| formula | symmetry | system | method | result |
|---|---|---|---|---|
| Ti₃Nb | Pmmn | - | G0W0@r2SCAN | G0W0 electron lifetime at 2 eV 3.18 fs; electron inelastic mean free path λ at 2 eV in the G0W0 approximation 1.0 nm; electron inelastic mean free path λ at 5 eV in the G0W0 approximation 0.4 nm; τh at 2 eV (G₀W₀) 2.8 fs; inelastic scattering length of holes at 2 eV in the G0W0 approximation 0.6 nm |
| Ni₃Cu₄ | I4/mmm | - | G0W0@r2SCAN | G0W0 electron lifetime at 2 eV 5.9 fs; electron inelastic mean free path λ at 2 eV in the G0W0 approximation 7.0 nm; electron inelastic mean free path λ at 5 eV in the G0W0 approximation 2.1 nm; τh at 2 eV (G₀W₀) 2.9 fs; inelastic scattering length of holes at 2 eV in the G0W0 approximation 0.4 nm |
| Sr₂IrGa | Amm2 | - | G0W0@r2SCAN | G0W0 electron lifetime at 2 eV 4.1 fs; electron inelastic mean free path λ at 2 eV in the G0W0 approximation 1.3 nm; electron inelastic mean free path λ at 5 eV in the G0W0 approximation 0.5 nm; τh at 2 eV (G₀W₀) 4.7 fs; inelastic scattering length of holes at 2 eV in the G0W0 approximation 0.8 nm |
| VWNi6 | Pmm2 | - | G0W0@r2SCAN | G0W0 electron lifetime at 2 eV 4.4 fs; electron inelastic mean free path λ at 2 eV in the G0W0 approximation 1.1 nm; electron inelastic mean free path λ at 5 eV in the G0W0 approximation 1.2 nm; τh at 2 eV (G₀W₀) 3.7 fs; inelastic scattering length of holes at 2 eV in the G0W0 approximation 0.5 nm |
| Y₄Au₃Ge | Pmm2 | - | G0W0@r2SCAN | G0W0 electron lifetime at 2 eV 3.8 fs; electron inelastic mean free path λ at 2 eV in the G0W0 approximation 1.3 nm; electron inelastic mean free path λ at 5 eV in the G0W0 approximation 0.3 nm; τh at 2 eV (G₀W₀) 3.2 fs; inelastic scattering length of holes at 2 eV in the G0W0 approximation 1.2 nm |
| Sc3Ir2 | P-3m1 | - | G0W0@r2SCAN | G0W0 electron lifetime at 2 eV 7.4 fs; electron inelastic mean free path λ at 2 eV in the G0W0 approximation 1.6 nm; electron inelastic mean free path λ at 5 eV in the G0W0 approximation 0.4 nm; τh at 2 eV (G₀W₀) 6.9 fs; inelastic scattering length of holes at 2 eV in the G0W0 approximation 1.0 nm |
| FeB-type titanium monosilicide | Pnma | - | G0W0@r2SCAN | G0W0 electron lifetime at 2 eV 6.07 fs; electron inelastic mean free path λ at 2 eV in the G0W0 approximation 1.1 nm; electron inelastic mean free path λ at 5 eV in the G0W0 approximation 0.5 nm; τh at 2 eV (G₀W₀) 7.6 fs; inelastic scattering length of holes at 2 eV in the G0W0 approximation 2.1 nm |
| CaOs2Al10 | Cmcm | - | G0W0@r2SCAN | G0W0 electron lifetime at 2 eV 12.5 fs; electron inelastic mean free path λ at 2 eV in the G0W0 approximation 4.2 nm; electron inelastic mean free path λ at 5 eV in the G0W0 approximation 1.0 nm; τh at 2 eV (G₀W₀) 7.4 fs; inelastic scattering length of holes at 2 eV in the G0W0 approximation 2.02 nm |
| Ti2InC | P63/mmc | - | G0W0@r2SCAN | G0W0 electron lifetime at 2 eV 6.4 fs; electron inelastic mean free path λ at 2 eV in the G0W0 approximation 1.9 nm; electron inelastic mean free path λ at 5 eV in the G0W0 approximation 0.5 nm; τh at 2 eV (G₀W₀) 6.9 fs; inelastic scattering length of holes at 2 eV in the G0W0 approximation 3.2 nm |
| Hf2InN | P63/mmc | - | G0W0@r2SCAN | G0W0 electron lifetime at 2 eV 8.7 fs; electron inelastic mean free path λ at 2 eV in the G0W0 approximation 3.6 nm; electron inelastic mean free path λ at 5 eV in the G0W0 approximation 0.7 nm; τh at 2 eV (G₀W₀) 8.3 fs; inelastic scattering length of holes at 2 eV in the G0W0 approximation 3.1 nm |
| Ti2VPd | Fm-3m | - | G0W0@r2SCAN | G0W0 electron lifetime at 2 eV 3.6 fs; electron inelastic mean free path λ at 2 eV in the G0W0 approximation 0.8 nm; electron inelastic mean free path λ at 5 eV in the G0W0 approximation 0.6 nm; τh at 2 eV (G₀W₀) 3.1 fs; inelastic scattering length of holes at 2 eV in the G0W0 approximation 0.9 nm |
| Ba₂Rh₂Sn | Immm | start: r²SCAN | G0W0@r2SCAN | G0W0 electron lifetime at 2 eV 5.4 fs; electron inelastic mean free path λ at 2 eV in the G0W0 approximation 2.0 nm; τh at 2 eV (G₀W₀) 2.6 fs; inelastic scattering length of holes at 2 eV in the G0W0 approximation 0.4 nm; electron inelastic mean free path λ at 5 eV in the G0W0 approximation 0.73 nm |
| YVB₄ | Pbam | - | G0W0@r2SCAN | G0W0 electron lifetime at 2 eV 4.9 fs; electron inelastic mean free path λ at 2 eV in the G0W0 approximation 1.2 nm; electron inelastic mean free path λ at 5 eV in the G0W0 approximation 0.7 nm; τh at 2 eV (G₀W₀) 7.4 fs; inelastic scattering length of holes at 2 eV in the G0W0 approximation 1.7 nm |
| Sr₃Ir | Pnma | start: r²SCAN | G0W0@r2SCAN | G0W0 electron lifetime at 2 eV 3.5 fs; electron inelastic mean free path λ at 2 eV in the G0W0 approximation 0.7 nm; τh at 2 eV (G₀W₀) 4.9 fs; inelastic scattering length of holes at 2 eV in the G0W0 approximation 0.2 nm; electron inelastic mean free path λ at 5 eV in the G0W0 approximation 0.2 nm |
| Hf₂Au | I4/mmm | - | G0W0@r2SCAN | G0W0 electron lifetime at 2 eV 7.2 fs; electron inelastic mean free path λ at 2 eV in the G0W0 approximation 2.6 nm; electron inelastic mean free path λ at 5 eV in the G0W0 approximation 0.6 nm; τh at 2 eV (G₀W₀) 3.9 fs; inelastic scattering length of holes at 2 eV in the G0W0 approximation 1.5 nm |
| Mg₂Ni₂Sn | P-3m1 | - | G0W0@r2SCAN | G0W0 electron lifetime at 2 eV 5.7 fs; electron inelastic mean free path λ at 2 eV in the G0W0 approximation 5.2 nm; electron inelastic mean free path λ at 5 eV in the G0W0 approximation 2.04 nm; τh at 2 eV (G₀W₀) 2.7 fs; inelastic scattering length of holes at 2 eV in the G0W0 approximation 0.3 nm |